Simulation summary

We ran r²SCAN molecular dynamics on the recoil ejection of GeH2SiF3 from the surface of dimerized Si$_{0.5}$Ge$_{0.5}$(100) (2×1) precovered with one H per dimer atom and loaded with an additional 4.9 HF per nm² (kick along the outward normal to the group GeH2SiF3 as a whole, which has 1 Ge-Si bond to the surface and whose Ge lies 1.66 Å below the highest atom, 1.22 nm² cell at 0 K, one trajectory after a recoil of 4.507 eV) (remark: may be off, as the trajectory didn't conserve energy well) and found that its sum of the sphere-projected local magnetic moments on the GeH$_{2}$SiF$_{3}$ at 22.3 fs is 0.00 μB, its sum of the sphere-projected local magnetic moments on the GeH$_{2}$SiF$_{3}$ at 47.8 fs is 0.00 μB, its sum of the sphere-projected local magnetic moments on the GeH$_{2}$SiF$_{3}$ at 76.3 fs is 0.00 μB, its sum of the sphere-projected local magnetic moments on the GeH$_{2}$SiF$_{3}$ at 110.8 fs is 0.00 μB, its sum of the sphere-projected local magnetic moments on the GeH$_{2}$SiF$_{3}$ at 161.8 fs is 0.00 μB and its sum of the sphere-projected local magnetic moments on the GeH$_{2}$SiF$_{3}$ at 404.8 fs is 0.42 μB.